DFT results

elementary step cyclo[CCH2CH2CHCCH2CHCH]* + O* -> cyclo[CCH2CHCHCCH2CHCH]* + OH* on the Rh(100) surface / harmonic transition-state theory on RPBE//rev-vdW-DF2 / log10 of the forward rate constant in s⁻¹ (200 °C, per site at unit coverages) 1.3 / log10 of the forward rate constant in s⁻¹ (300 °C, per site at unit coverages) 3.2 / log10 of the forward rate constant in s⁻¹ (400 °C, per site at unit coverages) 4.6 / log10 of the backward rate constant in s⁻¹ (300 °C, per site at unit coverages) 1.8
reaction Mo(acac)3* + O* → Mo(CH3C(O)CC(CH3)O)(acac)2* + OH* on Mo(110) precovered with 6.8 O per nm², 1.75 nm² cell, acac: acetylacetonate / harmonic transition-state theory on rev-vdW-DF2 (remark: this method missed its lab check on clean surfaces' barriers; close to its periodic image, so may depend on the cell's size; may be too fast, as any rise to the separated fragments isn't counted) / log10 of the forward rate constant in s⁻¹ (200 °C, per site at unit coverages) -7.3 / log10 of the forward rate constant in s⁻¹ (300 °C, per site at unit coverages) -3.5 / log10 of the forward rate constant in s⁻¹ (400 °C, per site at unit coverages) -0.9
the reaction SiHF* → SiH* + F* on Ir(100) / harmonic transition-state theory on optB88-vdW//rev-vdW-DF2 (remark: the same calculation in rev-vdW-DF2 missed its lab check on barriers) / log10 of the forward rate constant in s⁻¹ (200 °C) -2.1 / log10 of the forward rate constant in s⁻¹ (300 °C) 0.4 / log10 of the forward rate constant in s⁻¹ (400 °C) 2.2 / log10 of the backward rate constant in s⁻¹ (300 °C, per site at unit coverages) 3.3
reaction Ru(EtCp)(dmpd)* → Ru(cyclo[C(CH2CH3)CCHCHCH])(dmpd)* + H* on Ru(10-15) precovered with 11.8 H per nm², 1.69 nm² cell, dmpd: 2,4-dimethylpentadienyl / harmonic transition-state theory on RPBE//rev-vdW-DF2 (remark: the barrier may be far too high, as the path may not begin at the reactant's lowest pose; may be too fast, as any rise to the separated fragments isn't counted; the reactant is unbound in this method, so this means little) / log10 of the forward rate constant in s⁻¹ (200 °C) 0.5 / log10 of the forward rate constant in s⁻¹ (300 °C) 2.6 / log10 of the forward rate constant in s⁻¹ (400 °C) 4.2
reaction C2H4* → 2 CH2* on Al/Cu-terminated θ-CuAl2(101) / harmonic transition-state theory on r2SCAN+rVV10//rev-vdW-DF2 (remark: the same calculation in rev-vdW-DF2 missed its lab check on barriers; the saddle has no imaginary mode on a rigid slab) / log10 of the forward rate constant in s⁻¹ (200 °C) 6.8 / log10 of the forward rate constant in s⁻¹ (300 °C) 7.9 / log10 of the forward rate constant in s⁻¹ (400 °C) 8.6 / log10 of the backward rate constant in s⁻¹ (300 °C, per site at unit coverages) 8.3 / log10 of the reaction probability per collision from the gas (300 °C) -3.5
reaction iPr-amd* → CH3CH(CH3)NCCH3* + CH3CH(CH3)N* on Al-terminated NiAl(100), iPr-amd: N,N'-diisopropylacetamidinate / harmonic transition-state theory on RPBE//rev-vdW-DF2 / log10 of the forward rate constant in s⁻¹ (200 °C) 8.1 / log10 of the forward rate constant in s⁻¹ (300 °C) 8.8 / log10 of the forward rate constant in s⁻¹ (400 °C) 9.3 / log10 of the backward rate constant in s⁻¹ (300 °C, per site at unit coverages) 2.6
reaction Mo(Cp)* → Mo* + (Cp)* on Mo/Si-terminated tetragonal MoSi2(110) / harmonic transition-state theory on RPBE//rev-vdW-DF2 (remark: DFT didn't follow the whole path) / log10 of the forward rate constant in s⁻¹ (200 °C) -15.6 / log10 of the forward rate constant in s⁻¹ (300 °C) -10.8 / log10 of the forward rate constant in s⁻¹ (400 °C) -7.5 / log10 of the backward rate constant in s⁻¹ (300 °C, per site at unit coverages) 10.3